Pca2₁ Hf$_{0.5}$Zr$_{0.5}$O$_{2}$ with 6.25% Sc on cation sites, compensated by vacancies on 1.56% of O sites (coherent with the (001) plane of the polar phase at +1% biaxial strain, in its own most stable orientation, one SQS supercell (Hf$_{15}$Zr$_{15}$Sc$_{2}$O$_{63}$)) was studied in r²SCAN+rVV10, where its effective coordination number of Sc equals 6.2, its mean bond length of Sc equals 2.141 Å, its effective coordination number of Hf equals 6.7, its mean bond length of Hf equals 2.133 Å, its effective coordination number of Zr equals 6.6 and its mean bond length of Zr equals 2.145 Å.